Computed values

Formula  Symmetry  Case  Method  Remark  Result
monoclinic InSn  C2/m  (010) face, 11.3 Å thick  DFT-PBE  doubtful: the average over energy may be far from the value at the Fermi level itself, and can even change the other way  density of electronic states g(E) within roughly 0.2 eV on either side of the Fermi level 0.537 states/eV per atom
RuCoGeSi  -  (100)-oriented slab, roughly 14 angstroms thick, using the ordered phase's crystallographic axes  DFT-PBE  -  density of electronic states g(E) within roughly 0.2 eV on either side of the Fermi level 0.527 states/eV per atom; spin polarisation near the Fermi level -9.95 %; maximum local spin moment 0.655 Bohr magnetons
2H-Ag  -  -  WC  -  density of electronic states g(E) within roughly 0.2 eV on either side of the Fermi level 0.295 states/eV per atom
Ta2GaC  -  (10-10)-oriented slab, about 8 Å thick, orientation given in the ordered crystal's axes, with magnesium in place of the outermost gallium  DFT-PBEsol  -  density of electronic states g(E) within roughly 0.2 eV on either side of the Fermi level 0.585 states/eV per atom
Li2AuGa  F-43m  (110) surface, 8.7 Å film  DFT (r2SCAN)  -  density of electronic states g(E) within roughly 0.2 eV on either side of the Fermi level 0.243 states/eV per atom
HfSTe  C2/m  -  PBE+D3(BJ)  -  density of electronic states g(E) within roughly 0.2 eV on either side of the Fermi level 0.159 states/eV per atom
Tl2VCS  P-6m2  (11-20) surface, 6.9 Å film  DFT-PBEsol  doubtful  density of electronic states g(E) within roughly 0.2 eV on either side of the Fermi level 0.456 states/eV per atom; spin polarisation near the Fermi level 56.95 %
tetragonal YTiGe  P4/nmm  -  DFT (r2SCAN)  -  density of electronic states g(E) within roughly 0.2 eV on either side of the Fermi level 0.920 states/eV per atom
CrB-type CaSi  Cmcm  -  WC  -  density of electronic states g(E) within roughly 0.2 eV on either side of the Fermi level 0.460 states/eV per atom
cubic Cr3Si  Fm-3m  (110) face, 8.0 Å thick  DFT-PBEsol  doubtful  density of electronic states g(E) within roughly 0.2 eV on either side of the Fermi level 1.051 states/eV per atom; spin polarisation near the Fermi level -6.79 %; maximum local spin moment 1.564 Bohr magnetons
hexagonal InBi  P6_3/mmc  (10-10) face, 3.6 Å thick  DFT-PBEsol  doubtful  density of electronic states g(E) within roughly 0.2 eV on either side of the Fermi level 0.505 states/eV per atom
delta-Ni2Al3  -  (0001) face, 9.8 Å thick  DFT-PBE  -  density of electronic states g(E) within roughly 0.2 eV on either side of the Fermi level 0.269 states/eV per atom
monoclinic TiSnS4  P2/m  -  rVV10  -  density of electronic states g(E) within roughly 0.2 eV on either side of the Fermi level 0.164 states/eV per atom
B1 NbC  -  (001) face, 9.0 Å thick  DFT (LDA)  -  density of electronic states g(E) within roughly 0.2 eV on either side of the Fermi level 0.415 states/eV per atom
Cu4Zn  I4/m  (110) surface, 12.3 Å film  DFT-PBEsol  -  density of electronic states g(E) within roughly 0.2 eV on either side of the Fermi level 0.321 states/eV per atom
orthorhombic FeCoB2  Pmn2_1  (100) face, 4.5 Å thick  DFT-PBEsol  -  density of electronic states g(E) within roughly 0.2 eV on either side of the Fermi level 0.653 states/eV per atom; spin polarisation near the Fermi level -44.96 %; maximum local spin moment 1.753 Bohr magnetons
rhombohedral AlBNSb  R3m  (11-20) face, 8.5 Å thick  DFT (LDA)  -  density of electronic states g(E) within roughly 0.2 eV on either side of the Fermi level 0.117 states/eV per atom
Au3Li  Pm-3m  (111) surface, 4.6 Å film  r2SCAN+D3(BJ)  doubtful  density of electronic states g(E) within roughly 0.2 eV on either side of the Fermi level 0.249 states/eV per atom
Zr3Ga2  P4/mbm  (100) surface, 7.3 Å film  DFT-PBE  -  density of electronic states g(E) within roughly 0.2 eV on either side of the Fermi level 1.370 states/eV per atom
epsilon-Au3In  -  (100) face, 9.4 Å thick  DFT-PBE  -  density of electronic states g(E) within roughly 0.2 eV on either side of the Fermi level 0.400 states/eV per atom
B1 ScSb  -  (001) face, 14.7 Å thick  DFT-PBE  -  density of electronic states g(E) within roughly 0.2 eV on either side of the Fermi level 0.157 states/eV per atom
tetragonal Ca2Au2Pb  P4/mbm  (100) face, 3.9 Å thick  PBE+D3  doubtful  density of electronic states g(E) within roughly 0.2 eV on either side of the Fermi level 0.536 states/eV per atom
HfPtGe2  Pmn21  (010) surface, 11.7 Å film  DFT-PBE  -  density of electronic states g(E) within roughly 0.2 eV on either side of the Fermi level 0.558 states/eV per atom
trigonal Si2CGe  P3m1  (11-20) face, 5.3 Å thick  DFT-PBE  -  density of electronic states g(E) within roughly 0.2 eV on either side of the Fermi level 0.536 states/eV per atom